First-principles data

TaNbBr5Cl3 (P1)
functional: r²SCANh
remark: doubtful: it includes the strain energy of another functional's geometry
energy of mixing from Nb2Br5Cl3 and Ta2Br5Cl3 in the Cm structure: -3.892 meV/atom